DFT results

MgCdZn2Te4 (space group I-42m) | DFT-PBEsol | Debye temperature from elastic constants: 191.9 K
tetragonal HfTi₂Mg (space group P4/mmm) | DFT-PBEsol | elastic tensor component C44: 54.77 GPa | polycrystalline Poisson's ratio ν (Hill average): 0.277 | longitudinal wave velocity of the polycrystalline aggregate: 4.861 km/s | speed of sound (shear waves, polycrystal): 2.700 km/s | Debye temperature from elastic constants: 338.2 K
orthorhombic Cu₂SiS₃ (space group Imm2) | DFT-r2SCAN (remark: doubtful) | hole eff. mass (directional harmonic avg.): 1.204 mₑ
trigonal MnNiPdO₆ (space group P312) | DFT-PBEsol | largest on-site spin moment: 2.889 μB
monoclinic HfTa₄ (space group C2/m) | rev-vdW-DF2 | D(E) averaged from about 0.2 eV below to about 0.2 eV above E_F: 1.487 states/eV per atom
tetragonal Ca₂IrCuC (space group P4/mmm) | DFT-HSE06 | elastic tensor component C33: 441.5 GPa | elastic tensor component C44: 21.51 GPa | polycrystalline Poisson's ratio ν (Hill average): 0.267 | longitudinal wave velocity of the polycrystalline aggregate: 4.857 km/s | speed of sound (shear waves, polycrystal): 2.739 km/s | Debye temperature from elastic constants: 334.6 K
cubic ZrV₄W (space group F-43m), pressure: 9 GPa | DFT-r2SCAN | cell length a: 7.040 Å | mass density: 9.116 g/cm³ | mean nearest-neighbour (NN) spacing: 2.630 Å | minimum first-shell distance around V: 2.485 Å | maximum first-shell V–neighbour separation r_max: 2.492 Å | (V − V_0)/V_0: -4.191 %
Pb5S4Te (space group R-3m) | r²SCAN+rVV10 | formation energy: -0.67 eV/atom